Compound & System & Method & Remark & Energy of molecular adsorption, with negative values meaning bound [eV] \\
\hline
amorphous SiO$_2$ slab terminated by 4.1 F per nm² & RuO4 adsorbed, 1.45 nm² cell & ωB97M-V//r²SCAN+rVV10 & not checked against measurements; one patch of a glass that a learned potential made; the slab has a lower form & -0.50 \\
clean W(110) surface & (cyclopentadienyl)tris(dimethylamido)hafnium adsorbed on a full inhibitor layer of 1,2,4-triazole (bound by triazole → C2H3N3*; 2.7 per nm²), 1.48 nm² cell & rev-vdW-DF2//r²SCAN+rVV10 & not checked against measurements & -1.08 \\